Computed values

[r2SCANh] Sr8Ag7Cu(AsO4)8 [Cmm2]: calculated energy gap including spin-orbit interaction = 1.84 eV, D_calc = 5.20 g/cm3, energy above the convex hull of competing phases = 48 meV per atom
[HSE06 hybrid DFT] TlAg15Mg8Ge8Se32 [P-4]: V/N = 26.5 Å^3/atom
[r2SCAN+U] CrNbMo2O10 [P21/m]: elastic shear modulus = 48 GPa, E = 123 GPa
[r2SCAN meta-GGA] (11-1) BaPd7ClF15 surface [Pm]: surface energy γ = 0.58 J m⁻²
[HSE06 hybrid DFT] CH4S6 [R3]: calculated band gap = 2.71 eV
[r2SCAN meta-GGA] Mn3P [I-4]: bulk modulus B_0 = 76 GPa
[r2SCAN+rVV10] (01-1) Ag4Hg3Sn2Se9 surface [P1]: surface energy γ = 0.37 J m⁻²
[r2SCAN meta-GGA] magnesium metagermanate [R3c]: elastic shear modulus = 119 GPa, E = 300 GPa
[r2SCAN meta-GGA] LaAcB4C2 [R-3m]: formation energy from the elements = -0.45 eV/atom
[r2SCAN meta-GGA] CaHf7S12 [Cmcm]: V/N = 21.3 Å^3/atom
[r2SCAN meta-GGA] (100) CoGeSe surface [P21/c]: ΔE_ads of undissociated H2 at the r²SCAN level = -0.59 eV
[r2SCAN meta-GGA] (001) Al4SiO8 surface [C2/m]: surface energy γ = 1.23 J m⁻²
[DFT (PBEsol)] Ba3GeO [Cmcm]: bulk modulus B_0 = 37 GPa
[HSE06 hybrid DFT] Hf3GeO8 [I-42m]: magnetization M = 0.00 Bohr magnetons per atom
[r2SCAN meta-GGA] Hg3Hf6N4 [R-3m]: formation energy from the elements = -1.20 eV/atom
[HSE06 hybrid DFT] Na6Mg3Si4Se12 [P2]: calculated band gap = 3.31 eV